First-principles data

Formula; Symmetry; System; Functional; Remark; Result
zirconium disilicide; Cmcm, no. 63; H bound to the Zr vacancy, H next to 1 Si and 1 Zr, including the vacancy's formation, H taken from H2 gas, removed Zr referred to the pure element; RPBE on rescaled r2SCAN geometries; not checked against measurements; solution energy (without zero-point energy) 4.00 eV
gaseous VCl3(SMe)⁻; -; triplet, anion of: trichloro(methanethiolato)vanadium; ωB97X-D3(BJ); -; zero-point energy 1.164 eV
step in which adsorbed TiNI3 and adsorbed H react to give adsorbed TiNI2 and adsorbed HI on N/Ti-terminated TiN(100); -; -; rev-vdW-DF2; this method puts whole depositions too far uphill; reaction energy (each species adsorbed separately) 1.34 eV
Ru(0001), with a quarter layer of O in hcp hollows (2×2); -; C atom (bonded to H and 2 C, and to Ru of the surface) of intact adsorbed MgCp2, coverage 0.99 per nm²; PBEsol ΔSCF on r2SCAN+rVV10 geometries; "not checked against measurements; partly dissociated, with a bond stretched by over 18%"; core-level C 1s binding-energy shift (relative to C bonded to H, 2 C and Mg in gaseous MgCp2, after adding the adsorbate-free surface's work function) -1.17 eV
Si(111):H (1 H per top Si); -; etch step (*Si)SiBr3 + H2O(g) → *SiH + SiBr3(OH)(g) (H2O breaking the last Si-Si back bond), 1.15 nm² cell; r2SCAN+rVV10; -; length of the new Si-H bond in the product 1.50 Å
monoclinic As2Se3; P21/c; In on As's site, on the 4e site with 3 Se neighbours at a mean 2.42 Å; DD-RSH-CAM; -; "distance from the In atom to its nearest neighbour, Se (charge 0) 2.56 Å; displacement of the In atom from the lattice site (charge 0) 0.40 Å; distance from the In atom to its nearest neighbour, Se (charge -1) 2.65 Å; displacement of the In atom from the lattice site (charge -1) 0.11 Å; distance from the In atom to its nearest neighbour, Se (charge -2) 2.79 Å; displacement of the In atom from the lattice site (charge -2) 0.49 Å"
amorphous InGaZnO4 of low density (5.53 g/cm³); -; "O atom (bonded to 1 In and 3 Zn; to 1 In, 1 Ga and 2 Zn without the defect; 3.99 Å from the defect) at interstitial H (charge -1; as a hydroxyl; nearest metals Ga at 2.4 Å, Zn at 2.5 Å, Ga at 2.7 Å, In at 2.9 Å and Zn at 3.0 Å)"; DFT-r2SCAN; "not checked against measurements; a learned potential made the glass; metals trap two of the electrons, and in HSE06 such forms are almost never as stable as charge +1; includes a lasting rearrangement of the glass; without the cell's charged background, about 0.2 eV higher per unit of positive charge; with the core hole its sign may differ"; "initial-state O 1s binding-energy shift (relative to its element's mean in the defect-free film) -1.14 eV; initial-state O 1s binding-energy shift (relative to the same atom without the defect) -0.99 eV"
Pca2_1 Hf0.5Zr0.5O2:(Gd,Ga) with 3.12% Gd and 3.12% Ga on the cation sublattice and 1.56% charge-compensating V_O on the O sublattice; -; stress-free, one quasi-random Hf15Zr15GdGaO63 cell, uniform polarization reversal with the polar and spacer layers swapping roles; DFT-PBEsol; not checked against measurements; "switching barrier 40.2 meV per formula unit; energy of the reversed state relative to the start, with the dopants left in place 12.4 meV per formula unit; spontaneous polarization (half the charge switched along c) 48.7 μC/cm²"
gaseous WOCl3; -; name: trichlorooxotungsten; ωB97X-D3(BJ); -; largest Cl-W-O angle 118 degrees
HfCp(NMe2)3 adsorbed on β-Si3N4(0001) with 6.0 OH and 6.0 NH per nm²; -; coverage 0.67 per nm², intact; HSE06-D3//r2SCAN+rVV10; "not checked against measurements; the surface is metastable, as it has a lower form; at best metastable, as a reacted form is lower in r2SCAN+rVV10"; adsorption energy (negative if bound) -1.03 eV
CH2NH2(a) → CH2(a) + NH2(a) at the Si-terminated TaSi2(10-12) surface; -; -; harmonic transition-state theory on optB88-vdW//rev-vdW-DF2; "the same calculation in rev-vdW-DF2 missed its lab check on barriers; the surface itself rearranges"; log10 of the backward rate constant in s⁻¹ (300 °C, per site at unit coverages) -4.8
amorphous indium gallium zinc oxide with In:Ga:Zn = 5:1:6; -; -; G₀W₀@r2SCAN; "a learned potential made the glass; larger cells give narrower gaps"; calculated gap with tail states 2.51 eV
Cl–Ge(111) (one Ge–Cl bond per top-layer atom); -; "surface Cl atom (bonded to Ge; level with the surface's top heavy atom; one of 9 alike)"; HSE06 ΔSCF on r2SCAN+rVV10 geometries; -; core-level Cl 2p3/2 binding energy (from the vacuum level, calibrated to one measured line) 204.28 eV
β-molybdenum disilicide; P6222, no. 180; Ge(Si); DFT-r2SCAN; may be far off, from a poor partition; Bader charge of the Ge atom (defect charge 0) -0.21 e
amorphous In-Ga oxide (In:Ga = 1:2); -; O atom (bonded to 2 In and 2 Ga at 1.83 to 2.27 Å), defect-free, quenched sample 1; HSE06 on r2SCAN geometries; "such values missed their lab check; a learned potential made the glass"; quadrupole coupling C_Q of ¹⁷O -1.66 MHz
the reaction cyclo[C(CH2CH3)CH2CH2CH2CH]* → cyclo[C(CH2CH3)CH2CH2CHCH]* + H* on Ni-terminated δ-Ni2Si(100) (axes b < a < c); -; -; optB88-vdW//rev-vdW-DF2; not checked against measurements; reaction energy (each species adsorbed separately) 0.44 eV